DFT results

am-InGaZnO₄, Ga atom (with a share of the trapped electrons; neighbours O at 1.88, 1.88, 1.90, 2.07 and 2.09 Å; nearest metal In at 2.93 Å; 2.24 Å from the defect) at an O vacancy (charge 0; the missing O was bonded to 3 In and 1 Ga; nearest metals In at 1.7 Å, In at 2.2 Å, Ga at 2.2 Å, In at 2.3 Å and Ga at 3.5 Å) by r²SCAN (remark: a learned potential made the glass; it may ionize in a larger cell) -> gain ΔNs in sphere-integrated s-state occupation, referenced to the same atom in the defect-free system 0.05